Relaxed structures from a DFT study of these cases:
- cleavage on the (11-20) plane of Ti (P63/mmc)
- the (11-20) surface of Ti (P63/mmc); cut between atomic planes 1.47 Å apart

They can include metastable forms, forms that only their symmetry keeps from distorting, and reference structures, such as a clean host or a free molecule. Many lattices were held, and may come from another functional. Learned potentials proposed many of the starting structures, and made any amorphous part.

A slab (22 Ti atoms), relaxed in r2SCAN with the first 4 atoms held:
22
Lattice="4.6379 0 0 0 5.0852 0 0 0 28.6" pbc="T T F"
Ti 1.159 1.695 13.59
Ti 3.478 3.39 13.59
Ti 3.478 0.848 15.058
Ti 1.159 4.238 15.058
Ti 3.478 0.969 6.472
Ti 1.159 1.61 7.795
Ti 3.478 3.335 7.799
Ti 3.478 0.878 9.159
Ti 1.159 4.24 9.176
Ti 1.159 1.675 10.639
Ti 3.478 3.406 10.667
Ti 3.478 0.862 12.132
Ti 1.159 4.239 12.119
Ti 1.159 1.681 16.516
Ti 3.478 3.389 16.529
Ti 3.478 0.868 18.009
Ti 1.159 4.222 17.981
Ti 1.159 1.664 19.489
Ti 3.478 3.388 19.472
Ti 1.159 4.293 20.848
Ti 3.478 0.933 20.853
Ti 1.159 1.574 22.176

A slab (22 Ti atoms), relaxed in r2SCAN with the first 6 atoms held:
22
Lattice="4.6379 0 0 0 5.0852 0 0 0 27.2" pbc="T T F"
Ti 3.478 0.849 12.122
Ti 1.16 4.239 12.122
Ti 1.16 1.696 13.59
Ti 3.478 3.392 13.59
Ti 3.478 0.849 15.058
Ti 1.16 4.239 15.058
Ti 3.478 1.031 6.377
Ti 1.16 4.056 6.377
Ti 1.16 1.736 7.771
Ti 3.478 3.352 7.771
Ti 3.478 0.856 9.185
Ti 1.16 4.232 9.185
Ti 1.16 1.689 10.656
Ti 3.478 3.399 10.656
Ti 1.16 1.689 16.524
Ti 3.478 3.399 16.524
Ti 3.478 0.856 17.995
Ti 1.16 4.232 17.995
Ti 1.16 1.736 19.408
Ti 3.478 3.352 19.408
Ti 3.478 1.031 20.802
Ti 1.16 4.056 20.802
